First-principles data

Formula & Space group & Case & expt. & Functional & Result \\
\hline
hexagonal CrTaN$_2$ & #194 & - & - & r²SCAN & largest atomic moment 2.23 μB; magnetisation 0.00 T; size of the spin polarisation at Fermi level 0.0 %; lead of parallel spins over the best other order -194 meV per magnetic atom \\
trigonal SrMnIrO$_6$ & #163 & transition: Néel & - & r2SCAN linear response & Curie-Weiss temperature by linear response -632 K; magnon bandwidth by linear response 100 meV; magnon speed by linear response 30.7 km/s \\
cubic Hf$_2$ReMn & #225 & - & - & GGA-PBEsol & magnetic moment 0.0 μB per atom \\
trigonal UTc$_2$C$_2$ & #164 & - & - & r²SCAN & volume 13 Å³ per atom \\
hexagonal Sc$_3$Zr$_2$Sn$_3$ & #193 & - & - & r²SCAN & formation energy -0.7 eV per atom \\
cubic LiSn$_3$ & #221 & - & - & r²SCAN & magnetic moment 0.0 μB per atom \\
orthorhombic LaTaO$_4$ & - & - & - & GGA-PBE & magnetic moment 0.0 μB per atom \\
scheelite-type SrMoO$_4$ & #88 & - & density 4.662 g/cm³ (298 K) & r²SCAN & density 4.69 g/cm³; energy above competing phases -256 meV/atom; cohesive energy 5.90 eV/atom \\
monoclinic YCuSe$_2$ & #12 & - & YCuSe2 (trigonal, P-3): density 5.57 g/cm³ (X-ray) & HSE & computed least direct gap 2.14 eV; density 5.47 g/cm³; energy above competing phases -6 meV/atom \\
cubic LiW$_6$Ge & #200 & - & - & r²SCAN & density 16.31 g/cm³; energy above competing phases 329 meV/atom; cohesive energy 6.40 eV/atom; states at Fermi level 0.27 per eV per atom \\
tetragonal LaYMg$_4$Si$_4$ & #123 & ISPIN = 1 & - & r²SCAN & volume 21 Å³ per atom \\
betaII-Li$_2$FeSiO$_4$ & - & - & - & r2SCAN+U & density 3.27 g/cm³; energy above competing phases -24 meV/atom \\